Calculated properties

At the r2SCAN on r2SCAN+rVV10 geometries level, a surface O atom (bonded to 3 La, and to C of the adsorbate; 0.5 Å above the adsorbate-free surface's top heavy atom) beside intact adsorbed acetic acid on pristine hexagonal La2O3(0001) (coverage 0.83 per nm²) (remark: at best metastable, as a reacted form is lower) shows a ground-state partial charge on O from Bader analysis of -1.30 e.
According to r2SCAN on r2SCAN+rVV10 geometries, a surface O atom (bonded to Si, and to Si of the adsorbate; 0.9 Å below the adsorbate-free surface's top heavy atom) beside reacted SiH3(NMe2) (split into C2H8NSi (on O) and H (on Si)) on dried amorphous SiO2, with strained, exposed Si and 1.4 free OH per nm² (coverage 0.69 per nm²) (remark: one small patch, and a learned potential made the glass; the surface is metastable, as it has a lower form; other products may be lower) has a ground-state partial charge on O from Bader analysis of -1.63 e and a final-state partial charge on O from Bader analysis, including the charge of the core hole of -0.91 e.
According to DFT-r2SCAN, a Bi atom occupying an Al lattice site in rhombohedral perovskite LaAlO₃ (q = 0) has a mean Bader charge per atom for 6 O atoms lying 2.2 Å from the defect center of -1.45 e, a Bader partial charge q on one lanthanum atom lying 3.3 Å from the defect center of 2.10 e, a mean Bader charge per atom for 6 La atoms lying 3.4 Å from the defect center of 2.14 e, a Bader partial charge q on one lanthanum atom lying 3.5 Å from the defect center of 2.15 e, a mean Bader charge per atom for 3 Al atoms lying 3.8 Å from the defect center of 2.51 e and a mean Bader charge per atom for 2 O atoms lying 4.6 Å from the defect center of -1.53 e.
At the DFT-r2SCAN level, a titanium substitutional on hafnium paired with a strontium substitutional on hafnium (Ti(Hf)–Sr(Hf)) in HfZrO4 (HZO) [Pc] (polar orthorhombic phase, Hf and Zr in alternate (001) planes, charge -2) shows a Bader partial charge q on one oxygen atom lying 1.0 Å from the defect center of -1.19 e, a Bader partial charge q on one oxygen atom lying 2.3 Å from the defect center of -1.30 e, a mean Bader charge per atom for 2 O atoms lying 2.5 Å from the defect center of -1.31 e, a Bader partial charge q on one oxygen atom lying 2.6 Å from the defect center of -1.31 e, a Bader partial charge q on one oxygen atom lying 2.8 Å from the defect center of -1.31 e and a mean Bader charge per atom for 2 O atoms lying 3.1 Å from the defect center of -1.34 e.
According to DFT-r2SCAN, an O atom (bonded to 1 Ti at 1.92 Å, 1 Mo at 2.01 Å and 1 Hf at 2.05 Å; bonded to the added Ti; 1.9 Å into the monoclinic HfO2(010) from the electrode's outer plane) at Ti on Hf's site (3.2 Å into the monoclinic HfO2(010) from the electrode's outer plane) in a stack of Mo(110)/m-HfO2(010)/Mo(110) MIM structure with 5.6 added oxygen atoms per nm² (remark: one small model of the interface) has a Bader partial charge q of oxygen (ground state) of -1.21 e and a number of electrons gained by the core-ionized atom in bands within ~1 eV of E_F of -0.02.
At the r2SCAN on r2SCAN+rVV10 geometries level, a surface O atom (bonded to H and 2 Al; donating an H bond to O; 2.5 Å below the adsorbate-free surface's top heavy atom) beside intact adsorbed octafluorocyclobutane on a-Al2O3 with OH coverage of 7.2 nm⁻² (coverage 0.90 per nm²) (remark: one small patch, and a learned potential made the glass; the surface is metastable, as it has a lower form; a bond of the surface opens) shows a ground-state partial charge on O from Bader analysis of -1.57 e and a final-state partial charge on O from Bader analysis, including the charge of the core hole of -0.91 e.
At the r2SCAN on r2SCAN+rVV10 geometries level, a surface O atom (bonded to H and Ga, and to Zn of the adsorbate; 0.2 Å below the adsorbate-free surface's top heavy atom; one of 2 alike) beside the adsorbed product of the step O-H* + O-ZnEt* → (O)2Zn* + C2H6 (earlier: ZnEt2 binds at O-H and loses Et as C2H6) on hydroxyl-covered β-Ga2O3(010) slab with 5.8 terminal and 5.8 bridging OH per nm² of surface (coverage 0.73 per nm²) (remark: the product may have lower forms) shows a ground-state partial charge on O from Bader analysis of -1.26 e and a final-state partial charge on O from Bader analysis, including the charge of the core hole of -0.80 e.
According to DFT-r2SCAN, an oxygen divacancy (V(O)–V(O)) in HfSiO4 (hafnium silicate) [I4_1/amd] (charge +2, atom: O with 1 Si at 1.66 Å and 2 Hf at 2.09 to 2.27 Å, 2.4 Å from the defect) (remark: the vacancy's electrons may be shared out unevenly) has a ground-state q_Bader(O) of -1.49 e and an O Bader charge variation ΔQ with respect to the perfect lattice of -0.01 e.